Computed values

DFT-r2SCAN predicts that gallium(III) nitride (GaN) (F-43m) (in shear on (111) along [11-2], other stresses relaxed) has a distance between the Ga-N neighbours that the load stretches most (at 38.5% shear strain) of 2.012 Å, a distance between the Ga-N neighbours that the load stretches most (at 42% shear strain) of 2.026 Å, a distance between the Ga-N neighbours that the load stretches most (at 45.5% shear strain) of 2.038 Å, a distance between the Ga-N neighbours that the load stretches most (at 49% shear strain) of 2.052 Å and a distance between the Ga-N neighbours that the load stretches most (at 52.5% shear strain) of 2.064 Å.
DFT-r2SCAN gives an ordered alloy with N on 1 of 8 As sites in GaAs (F-43m) (neutral Ga8As7N cell of symmetry F-43m, in tension along [111], other stresses relaxed) (remark: the structure may change to another form before the highest stress) a distance between the Ga-N neighbours that the load stretches most (at 6.6% tensile strain) of 3.287 Å, a distance between the Ga-N neighbours that the load stretches most (at 9.1% tensile strain) of 3.543 Å, a distance between the Ga-N neighbours that the load stretches most (at 11.6% tensile strain) of 3.727 Å, a distance between the Ga-N neighbours that the load stretches most (at 14.1% tensile strain) of 3.865 Å, a distance between the Ga-N neighbours that the load stretches most (at 16.6% tensile strain) of 4.039 Å and a distance between the Ga-N neighbours that the load stretches most (at 19.1% tensile strain) of 4.181 Å.